First-principles data

Crystal	System	Functional	Remark	C 1s binding energy (referenced to the vacuum level of the adsorbate-free surface, calibrated to one measured line) [eV]
α-cristobalite SiO2(101) with 4.9 single silanols per nm²	C atom (in C12H29HfN3; bonded to 3 H and C; one of 6 alike) of the adsorbed product of the step O-Hf(NEt2)3* + H → O-Hf(NEt2)2(NEtCHMe)* + H2 (earlier: Hf(NEt2)4 binds at O-H and loses NEt2 as HNEt2), coverage 0.61 per nm²	PBEsol ΔSCF on r2SCAN+rVV10 geometries	its lab check passed, but had no case like this; the product may have lower forms	289.91